Compound  Symmetry  Case  Method  Remark  Result
NbMo6  Fmmm  -  r2SCAN+SOC  -  DOS within ~0.2 eV of EF 0.488 states/eV per atom
TaMoNiGa5  Pmm2  -  mBEEF  -  DOS within ~0.2 eV of EF 0.469 states/eV per atom
tetragonal LaCr2Si2  I4/mmm  [110] axis strained uniaxially by +1.6%  BEEF-vdW  -  DOS within ~0.2 eV of EF 0.563 states/eV per atom; highest spin magnetic moment among all atomic sites 2.364 μB
monoclinic Cu3AsS3Se  Cm  (010) plane strained biaxially by -2.25%  r2SCAN+D3(BJ)  -  DOS within ~0.2 eV of EF 0.101 states/eV per atom
tetragonal V4WIr5  P4/mmm  -  TPSS  -  DOS within ~0.2 eV of EF 0.972 states/eV per atom
orthorhombic Pt3Hg5  Cmmm  constrained to the Pt3Ag5 lattice  GGA-PBEsol  doubtful  DOS within ~0.2 eV of EF 0.270 states/eV per atom
γ-MoC  P-6m2  -0.75% biaxial strain in the (0001) plane  HSE  -  DOS within ~0.2 eV of EF 0.153 states/eV per atom; Fermi velocity averaged over the Fermi surface 6.337 10⁵ m/s
SrMg5  P6/mmm  -  vdW-DF3-opt2  -  DOS within ~0.2 eV of EF 0.569 states/eV per atom
ZrAl3-type Pd3In  I4/mmm  [001] axis strained uniaxially by +1.5%  GGA-PBEsol  doubtful: the average over energy may be far from the value at the Fermi level itself, and can even change the other way  DOS within ~0.2 eV of EF 0.487 states/eV per atom
Sc3TiPd4  I4/mmm  +1% biaxial strain in the (001) plane  rMS-RPBEl  -  DOS within ~0.2 eV of EF 0.832 states/eV per atom
tetragonal CaCo2Si2  I4/mmm  -  LDA  -  DOS within ~0.2 eV of EF 0.445 states/eV per atom
monoclinic TaCu  P21/m  constrained to the TaRh lattice  AM05  -  DOS within ~0.2 eV of EF 0.888 states/eV per atom; Fermi velocity averaged over the Fermi surface 3.534 10⁵ m/s